Simulation summary

r²SCAN+rVV10 predicts that PtSb4Zr2 [No. 12] has an E_form of -0.62 eV atom⁻¹.

r²SCAN+U predicts that CoF4Li [No. 109] has a net spin moment of 0.00 μ_B/atom.

r2SCAN gives Ge5Pt4 [No. 194] a theoretical density of 11.59 g/cm3, a ΔE vs. competing phases of 133 meV per atom, a crystal binding energy relative to isolated atoms of 4.98 eV atom⁻¹ and a DOS at the Fermi level of 0.30 per eV per atom.

r2SCAN gives Se5Sr2Y2 [No. 12] a calculated minimum direct band gap of 2.31 eV.

r²SCAN+rVV10 gives LaO5TiY [No. 62] an E_form of -3.75 eV atom⁻¹.

r2SCAN gives Co4Fe3Ga [No. 229] a cell volume per atom of 11.5 Å³ per atom.

r²SCAN+rVV10 predicts that the (10-5) face of As2O3 [No. 4] has a surface energy σ of 0.40 J/m^2.

r2SCAN predicts that CaGa2Si2 [P-3m1] (no spin) has a theoretical density of 3.74 g/cm3, a crystal binding energy relative to isolated atoms of 3.68 eV atom⁻¹ and a DOS at the Fermi level of 0.152 per eV per atom.

HSE06 gives F3Li6Mn2O5 [No. 9] a max. atomic moment of 3.26 μ_B, a spontaneous magnetization of 0.00 T and a ferromagnetic stabilization energy relative to the lowest competing magnetic order of -15 meV per magnetic atom.

r²SCAN+U gives CuFe8O16Zn3 [No. 5] a cell volume per atom of 10.7 Å³ per atom.

r2SCAN predicts that the (110) face of PdPt7 [No. 225] has a work function of 5.32 eV.

r2SCAN gives FeNiSe4 [No. 10] a modulus of rigidity of 67 GPa and a modulus of elasticity in tension of 162 GPa.